Calculated properties

With rSCAN, we obtain for P-site Se (Se<sub>P</sub>) in Zr<sub>2</sub>Ge<sub>2</sub>PCl [P4mm, No. 99] (1 of 4 replaced) (remark: doubtful: it includes the strain energy of another functional's geometry) a substitutional energy of -0.71 eV.
With revPBE, we obtain for Si-site B (B<sub>Si</sub>) (next to 1 Si and 3 Sn) in SnSi<sub>2</sub> [P-3m1, No. 164] (1 of 16 replaced) (remark: doubtful) a substitutional energy of 0.63 eV.
Calculations on Si-site Ga (Ga<sub>Si</sub>) (site 4 of 5) in SnSi<sub>5</sub>Ge<sub>6</sub> [Pm, No. 6] (1 of 10 replaced) with PBEsol (remark: doubtful: it includes the strain energy of another functional's geometry) yield a substitutional energy of 0.07 eV.
Calculations on Ga substituting for Si in Ta2Si [Ibam] (under -1% of biaxial strain in the (100) plane, 1 in 8) with LDA yield a substitutional energy of 0.97 eV.
With r²SCAN+rVV10, we obtain for Al-site Sc (Sc<sub>Al</sub>) in AlN (1 of 18 replaced) (remark: doubtful: it includes the strain energy of another functional's geometry) a substitutional energy of 0.22 eV.
Calculations on O-site P (P<sub>O</sub>) (site 3 of 8) in Ta<sub>2</sub>ScLaO<sub>8</sub> [P1, No. 1] (1 of 16 replaced) with LDA (remark: doubtful: it includes the strain energy of another functional's geometry) yield a substitutional energy of 6.28 eV.
Calculations on Al-site Ge (Ge<sub>Al</sub>) (site 2 of 2) in ordered In<sub>0.25</sub>Ga<sub>0.25</sub>Al<sub>0.5</sub>N [Pm, No. 6] (1 of 8 replaced) with PET-OMat-S (machine-learned potential) yield a substitutional energy of 3.06 eV.
Calculations on Co-site Mn (Mn<sub>Co</sub>) in CoWSi<sub>4</sub> [P4/mmm, No. 123] (1 of 4 replaced) with PBEsol yield a substitutional energy of 0.57 eV.
With PBE, we obtain for Nb-site Zr (Zr<sub>Nb</sub>) in NbTaO<sub>5</sub> [Pm, No. 6] (1 of 4 replaced) a substitutional energy of 0.04 eV.
With PBEsol, we obtain for Zn-site Cu (Cu<sub>Zn</sub>) in ZnBe<sub>3</sub>O<sub>3</sub>Se [Pm, No. 6] (1 of 4 replaced) a substitutional energy of 0.66 eV.
With PBEsol, we obtain for Sn-site In (In<sub>Sn</sub>) in Hf<sub>2</sub>CSn MAX phase (1 of 8 replaced) a substitutional energy of 0.17 eV.
Calculations on Cu substituting for Pd in LiPdGa2 [Fm-3m] (1 in 8) with PBEsol yield a substitutional energy of 1.32 eV.
With PBEsol, we obtain for Mn substituting for Cd in CdS [Imm2] (under -1% of biaxial strain in the (110) plane, 1 in 16) (remark: doubtful) a substitutional energy of 0.44 eV.
With SevenNet-l3i5 (machine-learned potential), we obtain for Sb-site Te (Te<sub>Sb</sub>) (next to 2 Ga and 2 In) in ordered In<sub>0.25</sub>Ga<sub>0.5</sub>Al<sub>0.25</sub>Sb [Pmm2, No. 25] (1 of 16 replaced) a substitutional energy of -0.32 eV.
With PBE+D3(BJ), we obtain for Sn-site Al (Al<sub>Sn</sub>) in ordered Sn<sub>0.25</sub>Si<sub>0.75</sub>C [P-43m, No. 215] (1 of 8 replaced) (remark: doubtful: it includes the strain energy of another functional's geometry) a substitutional energy of -1.16 eV.
With PBE, we obtain for Ge-site Al (Al<sub>Ge</sub>) in CGeSi<sub>6</sub> [P3m1, No. 156] (1 of 4 replaced) a substitutional energy of 0.53 eV.
With LDA, we obtain for Sn-site Zr (Zr<sub>Sn</sub>) in SnTiS<sub>3</sub>Se [P3m1, No. 156] (1 of 4 replaced) a substitutional energy of -3.08 eV.
With PET-OMat-S (machine-learned potential), we obtain for Se-site As (As<sub>Se</sub>) (site 1 of 2) in ordered GeS<sub>0.25</sub>Se<sub>0.5</sub>Te<sub>0.25</sub> [R3m, No. 160] (1 of 8 replaced) a substitutional energy of 0.74 eV.
Calculations on Ga substituting for Pt (next to 2 Ge, 2 Ni, 2 Pt and 4 Si) in PtNiGeSi [Pm] (1 in 8) with PBE yield a substitutional energy of 2.33 eV.
Calculations on Mo-site vanadium (site 1 of 3) in MoSTe [Cm, No. 8] (1 of 9 replaced) with PBE+D3(BJ) yield a substitutional energy of 0.09 eV.
Calculations on Ga-site Mg (Mg<sub>Ga</sub>) (next to 1 As and 3 Sb) in AlGa<sub>2</sub>As<sub>2</sub>Sb [P3m1, No. 156] (1 of 8 replaced) with PBEsol (remark: doubtful: it includes the strain energy of another functional's geometry) yield a substitutional energy of 0.40 eV.
Calculations on In substituting for Al (next to 8 Al, 2 Ti and 2 W) in TiWAl6 [C2/m] (1 in 18) with LAK (remark: doubtful: it includes the strain energy of another functional's geometry) yield a substitutional energy of 1.43 eV.
Calculations on Ge-site B (B<sub>Ge</sub>) (site 2 of 2) in Ge<sub>2</sub>PbC<sub>3</sub> [P3m1, No. 156] (1 of 8 replaced) with MACE-MPA-0 (machine-learned potential) (remark: doubtful: it relaxed to a cell whose proportions differ from the given one's by over 8%) yield a substitutional energy of 0.18 eV.
With PBEsol, we obtain for P substituting for Ge (site 2 of 3) in SnGe [P3m1] (1 in 12) a substitutional energy of 0.42 eV.
Calculations on Sn-site Al (Al<sub>Sn</sub>) (next to 6 S) in SnSSe [P3m1, No. 156] (1 of 8 replaced) with rev-vdW-DF2 yield a substitutional energy of -0.77 eV.
With r2SCAN, we obtain for W substituting for Nb (6-fold site) in Ti2NbAlC2 [P3m1] (1 in 8) (remark: doubtful: it includes the strain energy of another functional's geometry) a substitutional energy of 1.11 eV.
Calculations on Sn-site Bi (Bi<sub>Sn</sub>) in ordered Sn<sub>0.25</sub>Si<sub>0.75</sub> [P-4m2, No. 115] (1 of 8 replaced) with PBEsol yield a substitutional energy of 1.04 eV.
With MACE-MPA-0 (machine-learned potential), we obtain for O-site N (N<sub>O</sub>) (site 4 of 4) in ordered Ba<sub>0.5</sub>Sr<sub>0.5</sub>TiO<sub>3</sub> [Pm, No. 6] (1 of 18 replaced) a substitutional energy of 4.75 eV.
With PBEsol, we obtain for Ge-site In (In<sub>Ge</sub>) (site 3 of 3) in ordered Ge<sub>1.5</sub>Si<sub>1.5</sub>N<sub>4</sub> [Cc, No. 9] (1 of 6 replaced) (remark: doubtful: it includes the strain energy of another functional's geometry) a substitutional energy of 2.66 eV.
Calculations on Ge substituting for Ga (site 2 of 2) in InGa2AlAs4 [P1] (1 in 8) with SevenNet-l3i5 (machine-learned potential) yield a substitutional energy of 0.83 eV.
With PBE, we obtain for Si-site In (In<sub>Si</sub>) in 3C-SiC [F-43m, No. 216] (1 of 27 replaced) a substitutional energy of 4.50 eV.
Calculations on Ge-site Ga (Ga<sub>Ge</sub>) in ordered Ge<sub>0.5</sub>Si<sub>0.5</sub>S<sub>2</sub> [I-4, No. 82] (1 of 5 replaced) with PBE yield a substitutional energy of 0.45 eV.